Simulation summary

PBE predicts that hexagonal Rh3LuB2 in No. 191 has a calculated Eg of 0.00 eV. HSE06 gives trigonal CeCs2Br6 in No. 162 a calculated Eg of 2.63 eV. r²SCAN gives tetragonal Ti2Nd2O5Se2 in No. 139 (remark: 4f levels left out) a calculated Eg of 0.61 eV. PBEsol predicts that Th2Mo2C3 in C2/m has a calculated Eg of 0.00 eV. HSE06 predicts that rhombohedral LuCsO2 in No. 166 has a calculated Eg of 3.77 eV. r²SCAN+rVV10 gives Lu5Ni2Sb in I4/mcm a calculated Eg of 0.00 eV. r²SCAN+rVV10 predicts that hexagonal AuCs3O in No. 194 has a calculated Eg of 1.65 eV. HSE06 gives trigonal Ge3N4 in No. 159 a calculated Eg of 3.80 eV. HSE06 predicts that orthorhombic PdCs2Cl4F in No. 65 has a calculated Eg of 1.49 eV. DD-r²SCANH with spin-orbit coupling predicts that ZrGeO4 in I41/a has a calculated Eg of 6.68 eV. DD-RSH-CAM predicts that Li2MgH4 in Cmmm has a calculated Eg of 6.53 eV. HSE06 predicts that α-HfNI has a calculated Eg of 2.60 eV. rev-vdW-DF2 gives Cu2SnTe3 in Pm a calculated Eg of 0.00 eV. r²SCAN+rVV10 gives cubic ScLiCs2Cl6 in No. 225 a calculated Eg of 4.24 eV. HSE06 predicts that orthorhombic Na2HPO4 in No. 31 has a calculated Eg of 6.19 eV. HSE06 gives orthorhombic MgBaSi in No. 62 a calculated Eg of 0.35 eV.